rhombohedral Al2RhFe4 [R-3m, no. 166], (10-17) surface
functional: r2SCAN meta-GGA
work function: 4.73 eV

cubic Cd8Te7S [F-43m, no. 216]
functional: HSE06 hybrid DFT
calculated band gap with spin-orbit coupling: 0.98 eV